DFT results

When a nanosheet of GaCrSe3 in P2_1/m, No. 11 (2 layers) is calculated with PBEsol+DMFT, the max. long-lived d moment (PM state) is 3.239 Bohr magnetons and the largest instantaneous d-shell magnetic moment is 3.439 Bohr magnetons. When a neutral selenium-on-gold antisite in AuLa2LiO2Se2 in P-4m2, No. 115 (32-atom cell, from the pure elements) is calculated with WC (remark: doubtful: it includes the strain energy of another functional's geometry), the defect formation energy is 1.55 eV. We ran HSE06 on chromium at the platinum position in L12 Pt3V (1 in 24) and found that its substitution energy is 0.34 eV. When a neutral nitrogen interstitial in ordered Hf0.5Ti0.5N in P6_3/mmc, No. 194 (32-atom cell) is calculated with PBEsol, the density of states N(E) averaged over approximately EF ± 0.4 eV is 0.182 states/eV per atom. When a neutral oxygen vacancy defect (site 1 of 4) in Zn2Cd3MgO6 in R3, No. 146 (24-atom cell, from the pure elements) is calculated with MACE-MPA-0 (machine-learned potential), the defect formation energy is 2.68 eV. We ran MACE-MPA-0 (machine-learned potential) on a neutral nitrogen vacancy defect (site 3 of 5) in Ga8N7P in Cm, No. 8 (32-atom cell, from the pure elements) and found that its defect formation energy is 2.93 eV. We ran PBEsol on Ga4CuCo5 in P4/mmm, No. 123 and found that its softest optical mode frequency at q = 0 (negative if unstable) is 82.95 cm^-1. We ran PBEsol on a (100) slab of MnCoS3 in P2_1/m, No. 11 (22.6 Å film) and found that its surface energy is 0.80 J/m^2.